Calculated properties

## Si(111) covered by 1 ML H (one per top Si atom), etch step (*Si)GeCl3 + Cl(g) → *Si• + GeCl4(g) (Cl• breaking the last Ge-Si back bond, from the Ge side), 1.15 nm² cell
RPBE//r2SCAN+rVV10 results
remark: not checked against measurements; its electronic state is in doubt
E_des of the gaseous product: -0.24 eV

## α-cristobalite SiO2(101) with 4.9 single silanols per nm², reaction O-SiMe2(NMe2)* + MeOH → O-SiMe2(OMe)* + HNMe2 (co-reactant's ligand exchange; following O-H* + SiMe2(NMe2)2 → O-SiMe2(NMe2)* + HNMe2; the grafted Si is bonded to one O of the surface), 1.63 nm² cell
rev-vdW-DF2//r2SCAN+rVV10 results
remark: not checked against measurements; includes a rearrangement after desorption; the by-product is still bonded
product desorption energy: -0.65 eV

## Cl-covered Si(001)-2×1, reaction SiH4(g) + Cl* → SiH3* + HCl(g) (exchange with a surface group; the two bonds swap partners) at a surface Ge atom next to Ge, 2.36 nm² cell
r2SCAN+rVV10 results
remark: not checked against measurements; includes a rearrangement after desorption; other bonds change too
product desorption energy: -0.11 eV

## Cl-covered Ru(0001) (6.0 Cl atoms per nm² on the terrace), etch step *RuCl + *Cl → RuCl2(g) (the Ru is an adatom, and takes Cl from the terrace), 1.01 nm² cell
RPBE//r2SCAN+rVV10 results
remark: not checked against measurements; the open-shell product is less sure
E_des of the gaseous product: 2.56 eV
product desorption energy, starting from its lowest-energy adsorption mode found: 2.87 eV

## H-precovered Si(001)-(2×1), reaction site excepted, with one P atom in the subsurface directly under the site, reaction Cl* + H* → HCl(g) (recombinative desorption) at neighbouring atoms of two dimers in one row (Si-Cl and Si-H), 2.36 nm² cell
HSE06-D3(BJ)//r2SCAN+rVV10 results
remark: not checked against measurements
product desorption energy: 0.18 eV

## β-Si₃N₄(0001), surface coverage 6.0 NH₂ nm⁻² and 6.0 NH nm⁻², reaction N-H* + SiH(NMe2)3 → N-Si(NMe2)3* + H2 (first ligand exchange), 1.50 nm² cell
ωB97M-V//r2SCAN+rVV10 with a CCSD(T) cluster correction results
remark: not checked against measurements; includes a rearrangement after desorption
product desorption energy: -0.53 eV

## hydroxylated monoclinic HfO2(-111), with 2.3 terminal OH, 2.3 bridging OH and 2.3 H2O per nm², reaction O-H* + SiMe3(NMe2) → O-SiMe3* + HNMe2 (first ligand exchange), 1.31 nm² cell
HSE06-D3(BJ)//r2SCAN+rVV10 results
remark: not checked against measurements; includes a rearrangement after desorption; the by-product is still bonded
gaseous product desorption energy: -0.35 eV

## Mo(110) with 0.9 F per nm² on its terrace, etch step *MoF3 + *F → MoF4(g) (the Mo is an adatom, and takes F from the terrace), 1.12 nm² cell
RPBE//r2SCAN+rVV10 results
remark: not checked against measurements; a structure isn't fully relaxed; the open-shell product is less sure
product desorption energy, starting from its lowest-energy adsorption mode found: 2.74 eV

## F-covered Pt(111) (8.4 F atoms per nm² on the terrace), etch step *PtF5 + *F → PtF6(g) (the Pt is an adatom, and takes F from the terrace), 1.07 nm² cell
rev-vdW-DF2//r2SCAN+rVV10 results
remark: not checked against measurements; its electronic state is in doubt; the open-shell product is less sure
E_des of the gaseous product: 2.13 eV

## Br-covered Rh(111) (4.0 Br atoms per nm² on the terrace), etch step *RhBr2 + *Br → RhBr3(g) (the Rh is an adatom, and takes Br from the terrace), 0.99 nm² cell
RPBE//r2SCAN+rVV10 results
remark: not checked against measurements; its electronic state is in doubt; r2SCAN+rVV10's magnetism here may be an artefact; the open-shell product is less sure; the product is barely a minimum
E_des of the gaseous product: 2.39 eV